At the scalar-relativistic r2SCAN level, the isolated neutral Ne–Ti diatomic system (lowest-energy electronic solution found) shows a highest occupied one-electron energy level at an internuclear separation of 0.4 Å of -4.46 eV, a highest occupied one-electron energy level at an internuclear separation of 0.45 Å of -4.20 eV, a highest occupied one-electron energy level at an internuclear separation of 0.5 Å of -4.10 eV, a highest occupied one-electron energy level at an internuclear separation of 0.6 Å of -3.18 eV, a highest occupied one-electron energy level at an internuclear separation of 0.7 Å of -2.57 eV and a highest occupied one-electron energy level at an internuclear separation of 0.8 Å of -3.81 eV.
At the scalar-relativistic r2SCAN level, an isolated pair of neutral Mg and Si atoms (lowest electronic state found) shows a highest occupied one-electron energy level at an internuclear separation of 0.8 Å of -5.43 eV, a highest occupied one-electron energy level at an internuclear separation of 0.9 Å of -5.34 eV, a highest occupied one-electron energy level at an internuclear separation of 1 Å of -5.27 eV, a highest occupied one-electron energy level at an internuclear separation of 1.1 Å of -5.18 eV, a highest occupied one-electron energy level at an internuclear separation of 1.2 Å of -5.05 eV and a highest occupied one-electron energy level at an internuclear separation of 1.3 Å of -4.87 eV.
At the scalar-relativistic r2SCAN level, an isolated Cu⁰–Cu⁰ atom pair (lowest-energy electronic solution found) shows a highest occupied one-electron energy level at an internuclear separation of 0.6 Å of -6.91 eV, a highest occupied one-electron energy level at an internuclear separation of 0.7 Å of -6.86 eV, a highest occupied one-electron energy level at an internuclear separation of 0.8 Å of -5.31 eV, a highest occupied one-electron energy level at an internuclear separation of 0.9 Å of -5.25 eV, a highest occupied one-electron energy level at an internuclear separation of 1 Å of -4.86 eV and a highest occupied one-electron energy level at an internuclear separation of 1.1 Å of -4.00 eV.
At the scalar-relativistic r2SCAN level, the isolated neutral Al–Tl diatomic system (lowest-energy electronic solution found) shows a highest occupied one-electron energy level at an internuclear separation of 0.6 Å of -6.42 eV, a highest occupied one-electron energy level at an internuclear separation of 0.7 Å of -6.45 eV, a highest occupied one-electron energy level at an internuclear separation of 0.8 Å of -6.87 eV, a highest occupied one-electron energy level at an internuclear separation of 0.9 Å of -5.79 eV, a highest occupied one-electron energy level at an internuclear separation of 1 Å of -5.45 eV and a highest occupied one-electron energy level at an internuclear separation of 1.1 Å of -5.56 eV.
According to scalar-relativistic r2SCAN, the isolated neutral Ar–In diatomic system (lowest-energy electronic solution found) has a highest occupied one-electron energy level at an internuclear separation of 2 Å of -2.68 eV, a highest occupied one-electron energy level at an internuclear separation of 2.2 Å of -2.73 eV, a highest occupied one-electron energy level at an internuclear separation of 2.4 Å of -2.78 eV, a highest occupied one-electron energy level at an internuclear separation of 2.6 Å of -2.84 eV, a highest occupied one-electron energy level at an internuclear separation of 2.8 Å of -2.90 eV and a highest occupied one-electron energy level at an internuclear separation of 3 Å of -2.94 eV.
According to scalar-relativistic r2SCAN, the isolated neutral He–Br diatomic system (lowest-energy electronic solution found) has a highest occupied one-electron energy level at an internuclear separation of 0.7 Å of -2.80 eV, a highest occupied one-electron energy level at an internuclear separation of 0.8 Å of -2.74 eV, a highest occupied one-electron energy level at an internuclear separation of 0.9 Å of -2.59 eV, a highest occupied one-electron energy level at an internuclear separation of 1 Å of -2.18 eV, a highest occupied one-electron energy level at an internuclear separation of 1.1 Å of -2.63 eV and a highest occupied one-electron energy level at an internuclear separation of 1.2 Å of -3.54 eV.
At the scalar-relativistic r2SCAN level, an isolated pair of neutral Cs and Hf atoms (lowest electronic state found) shows a highest occupied one-electron energy level at an internuclear separation of 2.6 Å of -2.55 eV, a highest occupied one-electron energy level at an internuclear separation of 2.8 Å of -2.42 eV and a highest occupied one-electron energy level at an internuclear separation of 3 Å of -2.29 eV.
According to scalar-relativistic r2SCAN, an isolated pair of neutral Li and Au atoms (lowest electronic state found) has a highest occupied one-electron energy level at an internuclear separation of 0.9 Å of -3.77 eV, a highest occupied one-electron energy level at an internuclear separation of 1 Å of -3.80 eV, a highest occupied one-electron energy level at an internuclear separation of 1.1 Å of -4.14 eV, a highest occupied one-electron energy level at an internuclear separation of 1.2 Å of -4.61 eV, a highest occupied one-electron energy level at an internuclear separation of 1.3 Å of -5.03 eV and a highest occupied one-electron energy level at an internuclear separation of 1.4 Å of -5.32 eV.
According to scalar-relativistic r2SCAN, an isolated pair of neutral Ca and Zr atoms (lowest electronic state found) has a highest occupied one-electron energy level at an internuclear separation of 0.6 Å of -4.20 eV, a highest occupied one-electron energy level at an internuclear separation of 0.7 Å of -4.44 eV, a highest occupied one-electron energy level at an internuclear separation of 0.8 Å of -4.46 eV, a highest occupied one-electron energy level at an internuclear separation of 0.9 Å of -4.92 eV, a highest occupied one-electron energy level at an internuclear separation of 1 Å of -4.23 eV and a highest occupied one-electron energy level at an internuclear separation of 1.1 Å of -4.02 eV.
According to scalar-relativistic r2SCAN, the isolated neutral Tc–Te diatomic system (lowest-energy electronic solution found) has a highest occupied one-electron energy level at an internuclear separation of 1.4 Å of -4.30 eV, a highest occupied one-electron energy level at an internuclear separation of 1.5 Å of -4.38 eV, a highest occupied one-electron energy level at an internuclear separation of 1.6 Å of -4.40 eV, a highest occupied one-electron energy level at an internuclear separation of 1.8 Å of -4.58 eV, a highest occupied one-electron energy level at an internuclear separation of 2 Å of -4.72 eV and a highest occupied one-electron energy level at an internuclear separation of 2.2 Å of -4.89 eV.
According to scalar-relativistic r2SCAN, the isolated neutral Fe–I diatomic system (lowest-energy electronic solution found) has a highest occupied one-electron energy level at an internuclear separation of 2.2 Å of -4.28 eV.
At the scalar-relativistic r2SCAN level, the isolated neutral K–Xe diatomic system (lowest-energy electronic solution found) shows a highest occupied one-electron energy level at an internuclear separation of 3.25 Å of -2.36 eV, a highest occupied one-electron energy level at an internuclear separation of 3.5 Å of -2.40 eV and a highest occupied one-electron energy level at an internuclear separation of 3.75 Å of -2.44 eV.
According to scalar-relativistic r2SCAN, the isolated neutral Ir–Tl diatomic system (lowest-energy electronic solution found) has a highest occupied one-electron energy level at an internuclear separation of 1 Å of -6.66 eV, a highest occupied one-electron energy level at an internuclear separation of 1.1 Å of -6.27 eV, a highest occupied one-electron energy level at an internuclear separation of 1.2 Å of -5.84 eV, a highest occupied one-electron energy level at an internuclear separation of 1.3 Å of -5.60 eV, a highest occupied one-electron energy level at an internuclear separation of 1.4 Å of -5.33 eV and a highest occupied one-electron energy level at an internuclear separation of 1.5 Å of -5.13 eV.
According to scalar-relativistic r2SCAN, the isolated neutral Ba–Bi diatomic system (lowest-energy electronic solution found) has a highest occupied one-electron energy level at an internuclear separation of 2.6 Å of -3.44 eV and a highest occupied one-electron energy level at an internuclear separation of 2.8 Å of -3.18 eV.
According to scalar-relativistic r2SCAN, the isolated neutral Mo–Ir diatomic system (lowest-energy electronic solution found) has a highest occupied one-electron energy level at an internuclear separation of 1.4 Å of -3.76 eV, a highest occupied one-electron energy level at an internuclear separation of 1.5 Å of -3.83 eV, a highest occupied one-electron energy level at an internuclear separation of 1.6 Å of -3.93 eV, a highest occupied one-electron energy level at an internuclear separation of 1.8 Å of -4.13 eV and a highest occupied one-electron energy level at an internuclear separation of 2 Å of -4.30 eV.
According to scalar-relativistic r2SCAN, an isolated pair of neutral V and Os atoms (lowest electronic state found) has a highest occupied one-electron energy level at an internuclear separation of 0.3 Å of -5.12 eV, a highest occupied one-electron energy level at an internuclear separation of 0.35 Å of -5.44 eV, a highest occupied one-electron energy level at an internuclear separation of 0.4 Å of -4.77 eV, a highest occupied one-electron energy level at an internuclear separation of 0.45 Å of -2.76 eV, a highest occupied one-electron energy level at an internuclear separation of 0.5 Å of -3.07 eV and a highest occupied one-electron energy level at an internuclear separation of 0.6 Å of -2.45 eV.